1. tetragonal P42/nmc ZrO2 co-doped with Al on 6.25% of cation sites and H on 3.12% of anion sites, zero stress, one Zr30Al2O62H2 special quasirandom structure (SQS): r²SCAN+rVV10 (remark: this method missed its lab check) total energy difference with respect to the polar Pca2_1 polymorph -1.1 meV per formula unit
2. (La, P):HfO2, antipolar orthorhombic Pbca, La/(all cations) = 6.25%, P/(all cations) = 6.25%, zero stress, one Hf28La2P2O64 special quasirandom structure (SQS): r²SCAN+rVV10 (remark: not checked against measurements; the polar phase is strongly distorted) total energy difference with respect to the polar Pca2_1 polymorph 13.1 meV per formula unit
3. holmium-doped tetragonal ZrO2 (space group P42/nmc) with Ho on 6.25% of its cation sites and compensating vacancies on 1.56% of its O sites, zero stress, one Zr30Ho2O63 special quasirandom structure (SQS): HSE06 on r²SCAN+rVV10 geometries (remark: the same calculation in r2SCAN+rVV10 missed its lab check) total energy difference with respect to the polar Pca2_1 polymorph 4.5 meV per formula unit
4. Tm-doped antipolar orthorhombic Pbca ZrO2 with 6.25% Tm on the cation sites and 1.56% charge-compensating O vacancies on the O sites, zero stress, one Zr30Tm2O63 special quasirandom structure (SQS): DFT (PBEsol) (remark: not checked against measurements) total energy difference with respect to the polar Pca2_1 polymorph -7.1 meV per formula unit
5. tetragonal (P42/nmc) ZrO2 with Ca on 3.12% of the cation sites and W on 3.12% of the cation sites, stress-free, one quasi-random Zr30CaWO64 cell: DFT-LDA (remark: the same calculation in r2SCAN+rVV10 missed its lab check) total energy difference with respect to the polar Pca2_1 polymorph -0.4 meV per formula unit
6. aluminum and vanadium co-doped o-HfO2 (Pbcn), dopant contents 9.38% Al and 9.38% V of cation sites, zero stress, one Hf26Al3V3O64 special quasirandom structure (SQS): r²SCAN+rVV10 (remark: not checked against measurements) total energy difference with respect to the polar Pca2_1 polymorph -12.3 meV per formula unit
7. chromium-doped tetragonal HfO2 (space group P42/nmc) with Cr on 12.5% of its cation sites and compensating vacancies on 3.12% of its O sites, zero stress, one Hf28Cr4O62 special quasirandom structure (SQS): r²SCAN+rVV10 (remark: this method missed its lab check; the tetragonal cell is distorted, and is tetragonal only on average) total energy difference with respect to the polar Pca2_1 polymorph -1.5 meV per formula unit
8. holmium-doped tetragonal Hf0.5Zr0.5O2 (space group P42/nmc) with Ho on 18.8% of its cation sites and compensating vacancies on 4.69% of its O sites, zero stress, one Hf13Zr13Ho6O61 special quasirandom structure (SQS): DFT (PBEsol) (remark: the same calculation in r2SCAN+rVV10 missed its lab check; the polar phase is strongly distorted; a more distorted form of the stress-free polar phase is lower; the tetragonal cell is distorted, and is tetragonal only on average; nearer to cubic than to tetragonal) total energy difference with respect to the polar Pca2_1 polymorph -65.6 meV per formula unit
9. tetragonal (P42/nmc) Hf0.5Zr0.5O2 doped with La on 6.25% of the cation sites, with compensating vacancies on 1.56% and uncompensated vacancies on 3.12% of the O sites, zero stress, one Hf15Zr15La2O61 special quasirandom structure (SQS): DFT-LDA (remark: the same calculation in r2SCAN+rVV10 missed its lab check; the tetragonal cell is distorted, and is tetragonal only on average) total energy difference with respect to the polar Pca2_1 polymorph 2.0 meV per formula unit
10. (Si, Ce):HfO2, antipolar orthorhombic Pbca, Si/(all cations) = 3.12%, Ce/(all cations) = 3.12%, zero stress, one Hf30SiCeO64 special quasirandom structure (SQS): r2SCAN meta-GGA (remark: not checked against measurements) total energy difference with respect to the polar Pca2_1 polymorph 0.6 meV per formula unit
11. t-phase ZrO2 (space group P42/nmc) with 6.25 cation% Mg and 6.25 cation% Mo, zero stress, one Zr28Mg2Mo2O64 special quasirandom structure (SQS): DFT (PBEsol) (remark: the same calculation in r2SCAN+rVV10 missed its lab check) total energy difference with respect to the polar Pca2_1 polymorph 2.1 meV per formula unit
12. Ho-doped monoclinic Hf0.5Zr0.5O2 (P21/c) with Ho on 12.5% of cation sites and charge-compensating vacancies on 3.12% of O sites, zero stress, one Hf14Zr14Ho4O62 special quasirandom structure (SQS): r²SCAN+rVV10 (remark: not checked against measurements) total energy difference with respect to the polar Pca2_1 polymorph -14.1 meV per formula unit
13. (Sr, Mo) co-doped monoclinic HfO2 (P21/c) with 3.12% Sr and 3.12% Mo on the cation sites, zero stress, one Hf30SrMoO64 special quasirandom structure (SQS): r2SCAN meta-GGA (remark: not checked against measurements) total energy difference with respect to the polar Pca2_1 polymorph -49.3 meV per formula unit
14. K-doped monoclinic ZrO2 (P21/c) with K on 6.25% of cation sites and charge-compensating vacancies on 4.69% of O sites, zero stress, one Zr30K2O61 special quasirandom structure (SQS): r2SCAN meta-GGA (remark: not checked against measurements; a more distorted form of the stress-free polar phase is lower) total energy difference with respect to the polar Pca2_1 polymorph -33.9 meV per formula unit
15. tetragonal (P42/nmc) ZrO2 doped with La on 6.25% of the cation sites, with compensating vacancies on 1.56% and uncompensated vacancies on 3.12% of the O sites, zero stress, one Zr30La2O61 special quasirandom structure (SQS): DFT (PBEsol) (remark: the same calculation in r2SCAN+rVV10 missed its lab check) total energy difference with respect to the polar Pca2_1 polymorph -15.3 meV per formula unit
16. tetragonal (P42/nmc) HfO2 with Sc on 3.12% of the cation sites and V on 3.12% of the cation sites, stress-free, one quasi-random Hf30ScVO64 cell: r2SCAN meta-GGA (remark: the same calculation in r2SCAN+rVV10 missed its lab check; the tetragonal cell has distorted in this method) total energy difference with respect to the polar Pca2_1 polymorph 43.9 meV per formula unit